Computed values

At the HSE06 + SOC level, positive charge carriers (holes) in ordered Mg₀.₂₅Cd₀.₅Zn₀.₂₅Te in I4̄ shows a thermoelectric power (TEP) at 900 K with doping of 1e+18 per cubic centimetre of 636 μV K⁻¹, a thermoelectric power (TEP) at 900 K with doping of 1e+19 per cubic centimetre of 438 μV K⁻¹, a thermoelectric power (TEP) at 900 K with doping of 1e+20 per cubic centimetre of 247 μV K⁻¹ and a thermoelectric power (TEP) at 900 K with doping of 1e+21 per cubic centimetre of 98 μV K⁻¹.

According to r2SCAN + SOC, CdI2-type ZrTe₂ (remark: The undoped crystal's own electrons and holes change the coefficient by 10 μV/K or more up to 10²⁰ per cm³ at 300 K, up to 10²¹ at 600 K and up to 10²¹ at 900 K, and the second set's often at heavier doping and lower temperature too. Those values, of which some even have their sign reversed, hang on the overlap, and on giving electrons and holes the same relaxation time. r2SCAN can close a real gap. HSE06 gives these bands no gap) has an undoped a-axis Seebeck coefficient at 300 K of -20 μV K⁻¹, an undoped a-axis Seebeck coefficient at 600 K of -36 μV K⁻¹, an undoped a-axis Seebeck coefficient at 900 K of -44 μV K⁻¹, an intrinsic c-axis thermopower at 300 K of 3 μV K⁻¹, an intrinsic c-axis thermopower at 600 K of 10 μV K⁻¹ and an intrinsic c-axis thermopower at 900 K of 19 μV K⁻¹.

At the r2SCAN+rVV10 level, InLaBa₂S₅ in Cmc2₁ (temperature: 600 K) shows a frequency at 50% cumulative lattice thermal conductivity for 100 nm grains of 59 cm^-1 and a frequency at 90% cumulative lattice thermal conductivity for 100 nm grains of 126 cm^-1.

At the r2SCAN + SOC level, Au2P3 in C2/m (remark: The undoped crystal's own electrons and holes change the coefficient by 10 μV/K or more up to 10²⁰ per cm³ at 300 K, up to 10²⁰ at 600 K and up to 10²⁰ at 900 K, and the second set's often at heavier doping and lower temperature too. Those values hang on the overlap, and on giving electrons and holes the same relaxation time. r2SCAN can close a real gap. HSE06 gives these bands no gap) shows a Seebeck coefficient S of the undoped material in its most conductive direction at 300 K of 4 μV K⁻¹, a Seebeck coefficient S of the undoped material in its most conductive direction at 600 K of 8 μV K⁻¹, a Seebeck coefficient S of the undoped material in its most conductive direction at 900 K of 11 μV K⁻¹, a S (undoped, second-best conducting axis, 300 K) of 26 μV K⁻¹, a S (undoped, second-best conducting axis, 600 K) of 44 μV K⁻¹ and a S (undoped, second-best conducting axis, 900 K) of 42 μV K⁻¹.

According to DFT-r2SCAN, PtCs₂H₆ in Fm3̄m has a frequency of the most intense IR-active phonon of 1709 cm^-1, an intensity of the strongest IR band of 5968 km/mol, a sum of infrared (IR) band intensities of 6198 km/mol and an ω_LO,max of 1770 cm^-1.

At the r2SCAN+rVV10 level, MgSO4·5H2O in P-1 shows a Mg RMS displacement per axis at 0 K of 0.056 angstrom, a H RMS displacement per axis at 0 K of 0.145 angstrom, a S RMS displacement per axis at 0 K of 0.045 angstrom and an O RMS displacement per axis at 0 K of 0.071 angstrom.

According to DFT-r2SCAN, NaCa4(BO3)3 in Ama2 (remark: signs depend on the cell's orientation) has a piezoelectric tensor component e15 of -1.20 C m⁻², a piezoelectric tensor component e24 of -0.38 C m⁻², a piezoelectric tensor component e31 of -0.34 C m⁻², a piezoelectric tensor component e32 of 0.35 C m⁻² and a piezoelectric tensor component e33 of 0.65 C m⁻².

At the r2SCAN + SOC level, Hf3Ir5B2 in P4/mbm (remark: The undoped crystal's own electrons and holes change the coefficient by 10 μV/K or more up to 10²¹ per cm³ at 300 K, up to 10²¹ at 600 K and up to 10²¹ at 900 K, and the second set's often at heavier doping and lower temperature too. Those values, of which some even have their sign reversed, hang on the overlap, and on giving electrons and holes the same relaxation time. r2SCAN can close a real gap. HSE06 gives these bands no gap) shows an undoped conductivity σ along lattice vector a divided by scattering time τ at 300 K of 16 ×10¹⁸ per Ω m s, an undoped conductivity σ along lattice vector a divided by scattering time τ at 600 K of 17 ×10¹⁸ per Ω m s, an undoped conductivity σ along lattice vector a divided by scattering time τ at 900 K of 19 ×10¹⁸ per Ω m s, a σ_c/τ (undoped, 300 K) of 1400 ×10¹⁸ per Ω m s, a σ_c/τ (undoped, 600 K) of 1400 ×10¹⁸ per Ω m s and a σ_c/τ (undoped, 900 K) of 1400 ×10¹⁸ per Ω m s.